Q: What does r²SCAN give for monoclinic Sr2AuGe2 (C2/m)?
A: The theoretical Eg is 0.0 eV.

Task: estimate the r²SCAN+rVV10 result for orthorhombic Sr2WO5 (Pnma).
Answer: bulk modulus B0 109 GPa

Task: estimate the r²SCAN result for monoclinic copper metagermanate (CuGeO3) (P2_1/c).
Answer: ρ 5.99 g/cm3, energy above the convex hull of competing phases 80 meV atom⁻¹ and E_coh 4.58 eV per atom
As measured, CuGeO3 (Pmma) has a density of 5.11 g/cm³.

Q: What does HSE06 with spin-orbit coupling where it matters, at 300 K give for InSiSe3 (P-31m)?
A: The density of states effective mass of holes calculated with the HSE06 hybrid functional is 3.28 mₑ.

Task: estimate the r²SCAN+D4 result for monoclinic hafnium tritelluride (HfTe3) (P2_1/m).
Answer: energy per unit area required to peel a layer from the bulk 18.7 meV Å⁻² and exfoliation energy without dispersion correction 6.89 meV Å⁻²

Q: What does G0W0 from r²SCAN give for BiScTeO6 (P-31c)?
A: The theoretical G₀W₀ quasiparticle band gap is 4.09 eV.

Q: What does r²SCAN give for the (101) facet of orthorhombic CaMgPd (Pnma)?
A: The vacuum work function is 2.9 eV.

Q: What does r²SCAN give for Hf2Zr2C3 (C2/c) (rich: C)?
A: The E_surf for the lowest-energy termination of the most easily formed face in the C-rich limit is 1.96 J m-2 and the work function of the most stable termination of the lowest-energy surface in the C-rich limit is 3.42 eV.